crystal	space group	system	functional	remark	result
amorphous In-Ga-Zn oxide (In:Ga:Zn = 2:3:1)	-	O atom (bonded to 1 In, 2 Ga and 1 Zn; 2.72 Å from the defect) at an O vacancy (charge 0; the missing O was bonded to 3 In; nearest metals In at 1.8 Å, In at 2.0 Å, In at 2.5 Å, Zn at 3.4 Å and Ga at 3.5 Å)	r2SCAN	such values missed their lab check; a learned potential made the glass	¹⁷O NMR quadrupolar coupling parameter C_Q 2.01 MHz; ηQ 0.67
amorphous In-Ga oxide (In:Ga = 1:5)	-	O atom (bonded to 3 Ga at 1.88 to 1.92 Å), defect-free, quenched sample 6	r2SCAN with semicore states	such values missed their lab check; a learned potential made the glass	¹⁷O NMR quadrupolar coupling parameter C_Q 6.53 MHz
neutral aqueous hydrolysis of In(OH)2(H2O)–PH2 (a cluster mimicking InP) at the In–P bond	-	microsolvated by 6 additional waters, hydrolysis in pure water	PBE0-D3(BJ)/SMD//B3LYP-D4	this method missed its lab check; the metal has fewer neighbors than in many solids, so may react far more easily than its film; the metal may hold too few waters; ωB97M-V's barriers on metals are below measured ones	Gibbs free energy barrier at 25 °C (largest rise from the reactants or any preceding minimum) 79.3 kJ mol⁻¹; common logarithm of the transition-state theory (TST) rate per bond per second in pure water at 25 °C -1.1
cyclo[C(CH2CH3)CH2CH2CH2CH]* → cyclo[C(CH2CH3)CH2CH2CHCH]* + H* on Al/Ru-terminated RuAl(110)	-	-	harmonic transition-state theory on rev-vdW-DF2	this method missed its lab check on barriers	log10 of the forward rate coefficient in s⁻¹ at 200 °C 10.7; log10 of the forward rate coefficient in s⁻¹ at 300 °C 11.1; log10 of the forward rate coefficient in s⁻¹ at 400 °C 11.4; log10(k_rev/s⁻¹) at 300 °C, per site at unit coverages 6.4; log₁₀ of the surface reaction probability per collision from the gas phase at 300 °C 0.0
initially bare α-quartz SiO2(0001), closed by siloxane bridges, then modified (added HCl: 7.0 per nm²)	-	recoil ejection of H from the surface, kick along the outward normal to the H atom and not to its ligands, which has 1 H-Cl bond to the surface or its ligands and lies 0.05 Å below the highest atom, 1.44 nm² cell at 0 K	HSE06 on r2SCAN geometries	not checked against measurements	single-point removal energy of neutral H with no geometry optimization 4.60 eV
short-circuited Mo(110)/wurtzite Al0.67Sc0.33N(0001)/Mo(110) capacitor	-	8 cation planes thick, ordered alloy with zigzag chains of the rarer cation, bcc Mo strained to fit the film, single domain, with 1/3 O added for each outermost cation at its top interface, at the bottom electrode	TASK on r2SCAN+rVV10 geometries	the same calculation in r2SCAN+rVV10 missed its lab check; an interface reacted; includes any change in the interface's bonding	change in electron Schottky barrier height on polarization reversal (P away from minus toward the electrode) -0.47 eV
SiH3OCH(CH3)2* → CH3CH(CH3)O* + SiH3* on Si/Ti-terminated Ti5Si3(0001)	-	-	r2SCAN+rVV10//rev-vdW-DF2	the same calculation in rev-vdW-DF2 missed its lab check; run without spin, with rev-vdW-DF2's change with spin added; the program warned about an electronic state; the barrier may be too low, as DFT didn't follow the whole path; it probably has a faster way to split	activation energy (Ea) relative to the adsorbed reactant state 0.39 eV; transition-state energy referenced to the vapour-phase reactant -2.78 eV
reaction Cu(CH3)* + H* → Cu* + CH4* on Al/Cu-terminated θ-CuAl2(101)	-	-	optB88-vdW//rev-vdW-DF2	the same calculation in rev-vdW-DF2 missed its lab check	activation energy relative to the separately adsorbed reactants 1.20 eV
cleavage of hydrogen from surface-bound CH3CHCHC(CH3)O, with CH3CCHC(CH3)O and H both staying adsorbed, on Ni2Al3(10-11) terminated by aluminum	-	-	rev-vdW-DF2	-	breaking C-H bond distance at the TS 1.89 Å; absolute value of the transition-state imaginary frequency, frozen slab 752 1/cm; net QTAIM charge on the adsorbate in the transition state -3.28 e; ZPE difference between transition state and initial state -0.25 eV
ferroelectric o-phase (Pca21) ZrO2 (111) layer between two grounded Ru (0001) contacts	-	6 cation planes thick, hcp Ru strained to fit the film, abrupt single-domain model, polarization counted from cubic fluorite, with 1/2 O added for each outermost cation at its top interface, polarized away from the top interface	r2SCAN+rVV10	not checked against measurements	out-of-plane electric field Ez inside the film (negative if antiparallel to P) -1.5 MV/cm
Si-O bond rupture in Si(OH)F2-OH by HF accompanied by HCl in aqueous solution	-	associative mechanism, 3 additional explicit waters, preformed etchant complex at 1 mol/L	r2SCAN-D4/SMD//B3LYP-D4	this method missed its lab check	G_rel of the product complex (25 °C, reference: infinitely separated reactants) 1.4 kJ mol⁻¹
α-Al2O3	-	gold on the aluminum site, charge 0, spin 1, about C3 symmetry, nucleus: Al with 6 O at 1.86 to 2.00 Å, 2.74 Å from the atom with the most spin	DD-PBE0 on HSE06 geometries	-	e²qQ/h of ²⁷Al 3.65 MHz; net spin within the atom's Voronoi cell -0.005 electrons
Ge–O bond cleavage in Ge(OH)3-OSiH3 (a cluster model of SiGe oxide) by aqueous HF2⁻	-	explicit solvation by 6 further H2O, 1 mol dm⁻³ etchant, by an associative mechanism	ωB97M-V/SMD//B3LYP-D4	this method missed its lab check	electronic energy of the reactant complex relative to the isolated reactants -48.5 kJ mol⁻¹; electronic energy of TS1 (Ge–F bond formation) relative to the isolated reactants -37.6 kJ mol⁻¹; electronic energy ΔE of the addition intermediate referenced to the free reactants -60.2 kJ mol⁻¹; electronic energy of TS2 (Ge-O bond cleavage and H transfer) relative to the separated reactants -28.4 kJ mol⁻¹; Eel(product complex) − Eel(separated reactants) -74.9 kJ mol⁻¹
Si vacancy containing 3 H atoms close to the interface between Si3N4 and the underlying Si(001)	-	in the silicon, 1.2 Å away from interface 1	r2SCAN	one site in one model; includes a wider rearrangement of the stack; its rebonding leaves an atom further out short of a bond; not checked against measurements	Eb relative to 3 free H atoms (positive if bound), at fixed charge q = 0 8.27 eV
gaseous ScI2(OH)	-	name: hydroxodiiodoscandium	binary-encounter-Bethe (BEB) theory on G0W0 levels//ωB97X-D3(BJ)	not checked against measurements	electron-impact total ionization cross section (TICS) at 10 eV 0.100 Å²; electron-impact total ionization cross section (TICS) at 12 eV 2.11 Å²; electron-impact total ionization cross section (TICS) at 15 eV 5.42 Å²; electron-impact total ionization cross section (TICS) at 20 eV 9.53 Å²; electron-impact total ionization cross section (TICS) at 30 eV 14.2 Å²; electron-impact total ionization cross section (TICS) at 50 eV 16.8 Å²
the gas-phase dissociative ionization e⁻ + MoF5(hmds) → MoF4(hmds) + F⁺ + 2 e⁻	-	hmds: bis(trimethylsilyl)amido	PBE0-D3(BJ)//ωB97X-D3(BJ)	not checked against measurements	thermochemical onset at 0 K 20.66 eV
Ge(111), with one Cl on each top Ge atom	-	etch step (*Ge)3GeCl + F(g) → (*Ge)2GeClF + *Ge• (F• breaking the Ge-Ge back bond), 1.25 nm² cell	r2SCAN+rVV10	-	ΔZPE of reaction, from isolated reactants to product 0.04 eV
adsorbate-free Si(100) with tilted dimers in a p(2×2) arrangement	-	band of the symmetric N-C stretch of CH3 bonded to N (mixed with the rock of CH3 bonded to N; the higher in wavenumber of 2 such; 2 modes per cell) at the reacting site after the step HfCp(NMe2)3 → Hf(C5H5)(NMe2)2* + NMe2*, A_cell = 1.2 nm²	r2SCAN+rVV10	the product may have lower forms	ω_harm (lowest mode of the band) 967 1/cm; maximum harmonic wavenumber among the band's modes 977 1/cm
N on O's site near the interface of amorphous HfO2 on amorphous In3GaZn2O8	-	0.5 Å into the amorphous HfO2 from interface 1, at a site bonded to 2 Hf + 1 In + 1 Zn, Fermi level at the VBM of amorphous In3GaZn2O8, against N2 molecules and O2 molecules	r2SCAN	one site in one model; includes a wider rearrangement of the stack; not converged with the cell's size; not checked against measurements	ΔHf (q = +5) 2.79 eV; ΔHf (q = +4) 3.10 eV; ΔHf (q = +3) 4.07 eV
SiOC(CF3)(CHC(CF3)(O)) adsorbed on the Rh (100) facet	-	-	optB88-vdW//rev-vdW-DF2	the same calculation in rev-vdW-DF2 missed its lab check	E_f vs. H2O(g), CH4(g), SiH4(g), HF(g) and H2(g) 5.73 eV
interstitial hydrogen near the interface between amorphous ZrO2 and the underlying amorphous Al2O3	-	z = 1.9 Å into a-ZrO2 (z = 0 at interface 2), nearest bonded atoms 1 O at q = +1 and 2 Zr at q = -1, εF = ε_VBM of a-ZrO2, μ set by molecular H2	HISS	one site in one model; not checked against measurements	ΔHf (q = +1) -4.29 eV; ΔHf (q = -1) 4.82 eV
clean m-HfO2(001)	-	F atom (bonded to N, and to Hf of the surface) of intact adsorbed NF3, θ = 0.95 nm⁻²	r2SCAN on r2SCAN+rVV10 geometries	the surface is metastable, as it has a lower form; at best metastable, as a reacted form is lower	ground-state partial charge on F from Bader analysis -0.41 e
β-Si3N4(0001) with 6.0 NH2 and 6.0 NH per nm², after 4.0 exchanges per nm² of NH2 for Cl	-	one impact of a neutral 25 eV Ar atom, incident along the normal, aimed at a point 0.1 Å from the highest Si atom, on a line that passes 0.53 Å from H 0.8 Å above the top and 0.93 Å from N at the top, slab at 0 K, depths below the host's highest atom, negative above it	r2SCAN molecular dynamics	one trajectory, not a mean	projectile depth in the 35 fs snapshot -0.57 Å; projectile depth in the 46.2 fs snapshot -0.02 Å; projectile depth in the 92.8 fs snapshot -0.65 Å; projectile depth in the 107.6 fs snapshot -1.23 Å; projectile depth in the 120.8 fs snapshot -1.80 Å; projectile depth in the 146.6 fs snapshot -2.95 Å
bixbyite In2O3	-	pair made of zinc on the indium site and an indium vacancy, on In bonded to 6 O at 2.18 Å on average and In bonded to 6 O at 2.19 Å on average, magnetization 2 μB per cell at charge 0 and 1 μB per cell at charge -1	r2SCAN	such values missed their lab check	Franck–Condon shift dFC in charge state 0, from the geometry of charge state -1 0.72 eV
amorphous In-Zn oxide (In:Zn = 2:1)	-	O atom (neighbours Zn at 1.93 Å (which has 4 O), Zn at 2.07 Å (3 O), In at 2.16 Å (6 O), In at 2.41 Å (6 O); 3.54 Å from the defect) at an O vacancy (charge 0; the missing O was bonded to 1 In and 2 Zn; nearest metals Zn at 1.7 Å, In at 1.8 Å, Zn at 2.4 Å, In at 3.5 Å and In at 3.5 Å)	HSE06 on r2SCAN geometries	such values missed their lab check; a learned potential made the glass; includes a lasting rearrangement of the glass	¹⁷O NMR quadrupolar coupling parameter C_Q -1.48 MHz; ηQ 0.10
TaP	I41md, tetragonal	freestanding 1.83-nm-thick (100)-oriented thin film, thickness of 11 atomic planes	RPBE on rescaled r2SCAN geometries	this method missed its lab check on elements' work functions	work function 4.61 eV
hydroxylated (010) face of beta-Ga2O3 bearing 5.8 terminal and 5.8 bridging OH groups per square nanometer	-	F atom (in F5W; bonded to W; accepting an H bond from O; one of 4 alike) of the adsorbed product of the step O-H* + WF6 → O-WF5* + HF, θ = 0.73 nm⁻²	r2SCAN ΔSCF on r2SCAN+rVV10 geometries	its lab check passed, but had no case like this; the product may have lower forms	F 1s binding energy (referenced to the vacuum level of the adsorbate-free surface, calibrated to one measured line) 691.03 eV
aqueous conversion of [Pt(SO4)2(H2O)2]²⁻ (square planar, singlet, ligand bound by 2 sulfuryl O) to [Pt(SO4)2(H2O)]²⁻ (square planar, singlet, ligand bound by 3 sulfuryl O)	-	balanced by liquid water; ligand, in any protonation state: sulfate	ωB97M-V/SMD//B3LYP-D4 with no outer waters	not checked against measurements	standard Gibbs energy change at 25 °C 6.4 kJ mol⁻¹
H2S-covered zinc-blende ZnS(110) (one molecule per topmost Zn, degree of dissociation into SH and H equal to 1/3)	-	band of the less bonded S-H stretch of hydrogen-bonded SH2 bonded to Zn (the lower in wavenumber of 2 such; one mode per cell) at the reacting site after the step S-H* + SiMe3(NMe2) → S-SiMe3* + HNMe2, A_cell = 1.2 nm²	rev-vdW-DF2	the product may have lower forms	wave number (harmonic) 2263 1/cm
lone Nb atom on a free-standing 1H-MoS2 sheet, one layer thick, with Re substituting for one Mo	-	transition state for permeation through the layer	r2SCAN+rVV10	-	nearest-neighbour Nb–Re distance 2.56 Å; distortion energy of the sheet 7.47 eV
vapor-phase conversion of In(CH3)3 to In(CH3CH(CH3)O)(CH3)2 by protonolysis with CH3CH(CH3)OH (byproduct CH4)	-	-	PW6B95-D3(BJ)//ωB97X-D3(BJ)	the same calculation in ωB97M-V missed its lab check on activation energies	ΔH‡ (298 K, singlet path, vs. separated reactants) 31.9 kJ mol⁻¹
gaseous singlet RuH3Cl	-	-	ωB97X-D3(BJ)	a species has a lower, rearranged form; a species is a high-lying singlet, not what would really form	permanent dipole moment 3.39 D